* amorphous InGaZnO4, In atom (bonded to 6 O; to 5 O without the defect; 3.95 Å from the defect) at interstitial H (charge -1; as H on metal; nearest metals Ga at 1.6 Å, In at 2.1 Å, In at 2.7 Å, Zn at 3.3 Å and In at 3.4 Å): r2SCAN (remark: such values missed their lab check, which had only other elements; a learned potential made the glass; usually not the lowest form at this charge) quadrupole coupling C_Q of ¹¹⁵In -285 MHz, field-gradient asymmetry η 0.63